Computed values

When a 2D form of PdV2Te6 is calculated with DFT (PBEsol), the lattice constant a is 3.231 Å, the b-axis length is 19.85 Å and the out-of-plane distance between the outermost atoms is 4.107 Å.
When TiCu8 (space group No. 139) is calculated with r2SCAN meta-GGA, the lattice constant a is 7.754 Å and the lattice constant c is 3.605 Å.
We ran DFT (PBEsol) on the (100) face of HfTa2Nb2C5 (space group No. 12) (10.6 Å film) and found that its near-Fermi-level density of states (DOS, window half-width ≈ 0.2 eV) is 0.385 states/eV per atom.
When the (11-20) face of CaYTeSe (space group No. 160) (8.4 Å film) is calculated with r2SCAN+rVV10, the near-Fermi-level density of states (DOS, window half-width ≈ 0.2 eV) is 0.619 states/eV per atom.
We ran HSE06 hybrid DFT on the (101) surface of HfAgGe2 (space group P4/nmm) (7.1 Å film) and found that its near-Fermi-level density of states (DOS, window half-width ≈ 0.2 eV) is 0.302 states/eV per atom.
We ran DFT (PBEsol) on a neutral Fe-on-Pt antisite defect in Mn2Fe3PtNi2 (space group No. 6) (32-atom cell, from the pure elements) (remark: doubtful: the cells may be in different spin or electronic states, so their differences needn't come from the stated change) and found that its formation energy is 0.20 eV.
We ran r2SCAN meta-GGA on the (001) surface of CaAs2 (space group Pnma) (15.5 Å film) and found that its specific surface energy is 0.74 J m-2.
When the (10-10) surface of WNi2 (space group P6/mmm) (3.5 Å film) is calculated with WC, the net spin moment is 0.51 μB/atom.
When the (10-11) surface of Zn2InSb2 (space group P-3m1) (13.4 Å film) is calculated with HSEsol, the computed VBM–CBM gap is 0.00 eV.
When the (110) face of PdAuSn (space group No. 107) (12.5 Å film) is calculated with OFR2 (remark: doubtful: it includes the strain energy of another functional's geometry), the specific surface energy is 0.60 J m-2.
We ran rMS-RPBEl on a Cl atom occupying a S lattice site in Nb5S4 (space group No. 87) (1 in 12) (remark: doubtful: it includes the strain energy of another functional's geometry) and found that its substitution energy E_sub is 1.68 eV.
We ran r2SCAN meta-GGA on a neutral Pd-on-Ta antisite defect in TaPd9Zn2 (space group No. 123) (48-atom cell) and found that its near-Fermi-level density of states (DOS, window half-width ≈ 0.4 eV) is 0.773 states/eV per atom.